DFT results

r2SCAN with HSE06 band edges predicts that interstitial Pd in α-Ga2O3 in R-3c (with the pure elements as reservoirs) (remark: a lower state may be missing; not checked against measurements) has a ΔHf (EF = E_VBM + Eg/2) of 4.46 eV and a preferred defect charge q with the electron chemical potential at mid-gap of 2 e.
r2SCAN+rVV10 gives the band of the symmetric N-C stretch of CH3 bonded to N (the higher in wavenumber of 2 such; 2 modes per cell) at the reacting site after the step Al-O-H* + Hf(NMe2)4 → Al-O-Hf(NMe2)3* + HNMe2 (earlier: AlMe3 monomer binds at O-H and loses Me as CH4, then H2O replaces the grafted group's Me with OH, releasing CH4 (twice)) on α-cristobalite SiO₂(101) with a single-silanol density of 4.9 nm⁻² (1.6 nm² cell) (remark: such values missed their lab check in r2SCAN+rVV10; the product may have lower forms) a harmonic band position averaged over modes with intensities as weights of 970 1/cm and a harmonic wavenumber after deuteration (H → D) of 838 1/cm.
HSE06 ΔSCF on r2SCAN geometries gives a Zn atom (neighbours O at 2.04, 2.05, 2.05 and 2.27 Å; H at 1.92 Å; nearest metal In at 3.13 Å; 1.92 Å from the defect) at interstitial H (charge -1; as H on metal; nearest metals Zn at 1.9 Å, In at 1.9 Å, In at 2.1 Å, In at 3.1 Å and In at 3.2 Å) in a-In–Ga–Zn–O with cation ratio In:Ga:Zn = 3:1:1 (remark: not checked against measurements; a learned potential made the glass; usually not the lowest form at this charge; includes a lasting rearrangement of the glass; without the cell's charged background, about 0.2 eV higher per unit of positive charge) a Zn 2p chemical shift in binding energy, referenced to the average of all Zn sites in the defect-free film of 0.27 eV.
PBEsol on r2SCAN+rVV10 geometries predicts that a ferroelectric o-phase (Pca21) Hf₀.₅Zr₀.₅O₂ (001) layer between two grounded Mo (110) contacts (8 cation planes thick, ordered alloy, bcc Mo strained to fit the film, abrupt single-domain model, polarization counted from cubic fluorite, with 1/2 F added for each outermost cation at its top interface, at the top electrode) (remark: the same calculation in r2SCAN+rVV10 missed its lab check; includes any change in the interface's bonding) has a change in electron Schottky barrier height on polarization reversal (P away from minus toward the electrode) of -0.47 eV.
r2SCAN+rVV10 gives the reaction N-SiF3* + NH3 → N-SiF2(NH2)* + HF (co-reactant's ligand exchange; following N-H* + SiF4 → N-SiF3* + HF; the grafted Si is bonded to one NH of the surface) on β-phase Si₃N₄(0001) at coverages of 6.0 NH₂ nm⁻² and 6.0 NH nm⁻² (1.50 nm² cell) an E_HOMO − E_vac of the slab before the reaction step of -4.83 eV, a lowest unoccupied eigenvalue of the slab prior to the step (E_vac = 0) of -0.83 eV, a post-reaction HOMO level of the slab relative to E_vac (any gaseous by-product removed) of -4.78 eV and a lowest unoccupied orbital energy of the slab on the vacuum scale after the step, once any gaseous product has left of -0.83 eV.
r2SCAN ΔSCF on r2SCAN+rVV10 geometries gives an Al atom (in C6H19AlN3; bonded to 3 N, and to O of the surface) of reacted Al(NMe2)3 (turned into C6H19AlN3 (with H from the slab, on Hf and O)) on non-crystalline HfO₂ carrying 6.7 OH per nm² of surface (coverage 0.84 per nm²) (remark: not checked against measurements; one small patch, and a learned potential made the glass; other products may be lower) a core-level Al 2p3/2 binding-energy shift (relative to Al bonded to 3 N in gaseous Al(NMe2)3) of 0.05 eV, an initial-state part of the Al 2p3/2 shift (relative to Al bonded to 3 N in gaseous Al(NMe2)3) of 0.87 eV and a final-state (screening) part of the Al 2p3/2 shift (relative to Al bonded to 3 N in gaseous Al(NMe2)3) of -0.82 eV.
r2SCAN+rVV10 gives polar orthorhombic (Pca21) ZrO₂ with Sr on 6.25% of the cation sites and compensating vacancies on 3.12% of the O sites ((001) film at +2% biaxial strain, one quasi-random Zr30Sr2O62 cell, uniform polarization reversal with oxygen crossing the cation planes, through Pbcm) a mean anion displacement relative to the cations of 0.727 Å and an effective anion charge averaged over the switching path of -2.05 e.
r2SCAN+rVV10 predicts that an unsupported 6-cation-layer slab model of the rutile (P42/mnm) TiO₂ (110) surface (2×1 cell, bare, doped with 1 Ca for Ti and 1 O vacancy per 38 Å² cell, dopants in the outermost cation layer) (remark: not checked against measurements) has a solution energy (taking up rock-salt CaO and giving off rutile TiO2) of 0.093 eV per Ca and a doping-induced change in the vacuum level difference (dopant-side surface minus opposite surface) of -1.03 eV.
rev-vdW-DF2 predicts that SiCl₄ on the Co/Si-terminated (100) surface of CoSi at an initial PF₃ coverage of 3.4 nm⁻² (1.17 nm² cell) has a shortest Cl-Co distance (adsorbate Cl, surface Co) of 2.41 Å and a r_max(Cl–Si), adsorbate-internal bonds of 2.10 Å.
r²SCAN predicts that interstitial N in ZrSiO4 in I41/amd (remark: this charge state isn't settled) has a nearest-neighbor N-O distance (charge state +5) of 1.21 Å, a nearest-neighbor N-O distance (charge state +4) of 1.22 Å, a nearest-neighbor N-O distance (charge state +3) of 1.26 Å and a nearest-neighbor N-O distance (charge state 0) of 1.37 Å.
ωB97M-V//ωB97X-D3(BJ) gives the gas-phase oxidative addition Ru(C2H5)Cp(CO) + HBr → RuH(C2H5)CpBr(CO) (remark: this method missed its lab check on transition metals' reaction enthalpies; a species has a lower, rearranged form) an enthalpy of reaction at 298 K of -61.1 kJ/mol, a ΔG_rxn (100 °C, 1 bar) of -5.4 kJ/mol, a ΔG_rxn (200 °C, 1 bar) of 9.8 kJ/mol, a ΔG_rxn (300 °C, 1 bar) of 25.0 kJ/mol and a ΔG_rxn (400 °C, 1 bar) of 40.1 kJ/mol.
r2SCAN+rVV10 predicts that initially bare Si(111)-(2×2) adatom–rest-atom surface after adsorption of 0.7 HCl per nm² (1.53 nm² cell) (remark: a rebuilt layer, which a real surface needn't reach; from a provisional projection) has a mean ICOHP for Cl-Si pairs where the added Cl binds to 1 Si of -6.71 eV and an ICOBI_avg (Cl–Si) for added Cl with 1 Cl–Si bonds of 0.86.
HSE06 predicts that Zn on Hf's site in HfSiO4 in I41/amd (net spin 1 μB at charge -1 and 0 μB at charge -2) (remark: one charge is never the lowest (negative U); such values missed their lab check) has a Franck–Condon relaxation energy in charge state -1 after a vertical transition from charge state -2 of 0.81 eV, a S (q = -1, from the q = -2 geometry) of 21, an effective vibrational energy ħΩ of the charge -1 state along the -1/-2 configuration coordinate of 28 meV, a Franck–Condon relaxation energy in charge state -2 after a vertical transition from charge state -1 of 1.32 eV, a S (q = -2, from the q = -1 geometry) of 34 and an effective vibrational energy ħΩ of the charge -2 state along the -1/-2 configuration coordinate of 33 meV.
ωB97M-V//ωB97X-D3(BJ) gives the gas-phase protolysis WO2Cl2 + CH3SH → WO2(CH3S)Cl + HCl an Eckart transmission coefficient for the highest-energy transition state at 100 °C of 1.1, an Eckart transmission coefficient for the highest-energy transition state at 200 °C of 1, an Eckart transmission coefficient for the highest-energy transition state at 300 °C of 1 and an Eckart transmission coefficient for the highest-energy transition state at 400 °C of 1.
r2SCAN ΔSCF on HSE06 geometries gives an O atom (bonded to 1 H at 0.97 Å, 1 Ga at 1.95 Å, 1 Hf at 2.25 Å and 1 In at 2.29 Å; bonded to the added H; 2.0 Å into the amorphous InGa3Zn2O8 from the interface) at a Ga vacancy with added 3 H (charge 0; 2.5 Å into the amorphous InGa3Zn2O8 from the interface) in a stack of a-HfO₂ on a-InGa₃Zn₂O₈ (remark: atoms' shifts narrowly missed their lab check; one small model of the interface) a ΔEB(O 1s) referenced to the average line position inside the a-InGa₃Zn₂O₈ layer without the defect of 1.13 eV.
HSE06 at r2SCAN's lattice predicts that the indium–nitrogen complex (In_Sn–N_O) in rutile tin dioxide (charge +3, C1 symmetry, local vibrational mode: the highest of 2 found about its light atoms) (remark: its lab check passed, but had no case like this) has a wave number within the harmonic approximation of 1165 1/cm.
PBEsol ΔSCF on r2SCAN+rVV10 geometries predicts that a C atom (bonded to 3 H and C) of intact adsorbed BuSH on clean (0001) surface of cobalt (coverage 1.19 per nm²) (remark: its lab check passed, but had no case like this; at best metastable, as a reacted form is lower; the hole is probably overscreened in this small cell) has a C 1s core-level binding energy relative to EF (calibrated against one experimental peak) of 284.81 eV.
HSE06 gives interstitial Ag in rhombohedral LaAlO3 in R-3c a nearest-neighbor Ag-O distance (charge state +3) of 1.94 Å, a nearest-neighbor Ag-O distance (charge state +2) of 2.04 Å and a nearest-neighbor Ag-O distance (charge state +1) of 2.14 Å.
HSE06 predicts that the magnesium–silicon complex (Mg_Zr–Si_Zr) in monoclinic zirconia in P2₁/c, No. 14 (in its lowest form at each charge) (remark: not checked against measurements) has a variation in defect formation energy with Fermi level at the top of the valence band, charge state -2, isotropic volume change of -1.5% of 39 meV, a variation in defect formation energy with Fermi level at the top of the valence band, charge state -2, isotropic volume change of +1.5% of -14 meV, a ΔE_form (-2% biaxial strain, (001) plane, q = -2, EF at VBM) of -203 meV, a ΔE_form (+2% biaxial strain, (001) plane, q = -2, EF at VBM) of 76 meV, a strain-induced shift in formation energy for charge state q = -2 with EF at the valence band maximum, uniaxial stress along [100], ε = -1% of 30 meV and a strain-induced shift in formation energy for charge state q = -2 with EF at the valence band maximum, uniaxial stress along [100], ε = +1% of -28 meV.
HSE06-D3(BJ)//r2SCAN+rVV10 predicts that the etch step (*Cl)2(*O)2(*OH)3YCl → the surface without it + YCl3(g) (YCl3 leaving; once the site has reacted with 3 HCl) on adsorbate-free bixbyite Y₂O₃(111) (1.94 nm² cell) has a calculated thin-slab energy gap before the reaction step, taking surface states into account of 4.14 eV, an E_HOMO − E_vac of the slab before reaction of -7.03 eV, a vacuum-referenced lowest unoccupied eigenvalue of the slab prior to the step of -2.89 eV, a calculated Eg (thin slab with surface states, after the step, any gaseous product desorbed) of 4.34 eV, an E_HOMO of the reacted slab (E_vac = 0, any gas product removed) of -6.22 eV and a lowest unoccupied orbital energy ε_LUMO of the slab relative to E_vac (post-step, any volatile product removed) of -1.88 eV.
r2SCAN ΔSCF on HSE06 geometries predicts that a C atom (bonded to 1 C at 1.68 Å and 4 Si at 1.79 to 1.92 Å; 2.0 Å from the defect's centre; 1.5 Å into the 4H-SiC from the interface at the Si face (0001) of 4H-SiC) at a C dangling bond (backed by three Si, a C adatom over a second-layer C) with added H (charge +2; 0.5 Å into the amorphous SiO2 from the interface at the Si face (0001) of 4H-SiC) in a stack of atomistic model 2 of SiO₂ on the basal planes of 4H-SiC (remark: atoms' shifts narrowly missed their lab check; one small model of the interface; the defect has rebonded away from its first site) has a defect-induced shift in the C 1s binding energy of the same atom of 3.42 eV.
HSE06 on r2SCAN geometries predicts that an O atom (bonded to 2 Ga and 2 Zn; to 1 Ga and 3 Zn without the defect; 3.92 Å from the defect) at an O vacancy (charge +2; the missing O was bonded to 1 Ga and 3 Zn; nearest metals Zn at 2.0 Å, Zn at 2.0 Å, Ga at 2.2 Å, Zn at 2.8 Å and Ga at 3.0 Å) in amorphous In-Ga-Zn oxide (In:Ga:Zn = 1:3:6) (remark: such values missed their lab check; a learned potential made the glass; includes a lasting rearrangement of the glass) has an electric quadrupole coupling constant C_Q of the O-17 nucleus of 1.97 MHz.
HSE06 on r2SCAN geometries predicts that an O atom (bonded to 1 Ga and 2 Zn; 3.26 Å from the defect) at an O vacancy (charge +2; the missing O was bonded to 1 Ga and 3 Zn; nearest metals Ga at 2.0 Å, Zn at 2.1 Å, Zn at 2.6 Å, Zn at 2.7 Å and Ga at 3.2 Å) in amorphous gallium-zinc oxide (1:5 Ga:Zn) (remark: such values missed their lab check; a learned potential made the glass) has an electric quadrupole coupling constant C_Q of the O-17 nucleus of 6.19 MHz.
HSE06-D3(BJ)//r2SCAN+rVV10 gives the reaction Hf(tfac)3* + F* → Hf vacancy + HfF(tfac)3(g) (tfac = trifluoroacetylacetonate) at a top Hf atom (originally bonded to 6 F; already out on the surface, 6.3 Å from its lattice site) on fluorine-terminated m-HfO₂(1̄11) with a F surface density of 18.3 nm⁻² (in a rebuilt form of the surface, 1.31 nm² cell) (remark: not checked against measurements; a state may be metastable; crowded by its periodic images; the surface has many rebuilt forms, and lower ones may exist; the surface is metastable, as it has a lower form) a desorption energy of the etching product of 3.18 eV.